According to ωB97M-V//ωB97X-D3(BJ), gaseous ScCl2(PH3) (name: dichloro(phosphine)scandium) (remark: not checked against measurements) has an adiabatic ionization energy of 6.39 eV. At the B2GP-PLYP-D3(BJ)//ωB97X-D3(BJ) level, gaseous GeCl3(NEtMe) (name: trichloro(ethylmethylamino)germane) (remark: not checked against measurements; the ion is at best metastable) shows an adiabatic ionization energy of 8.36 eV.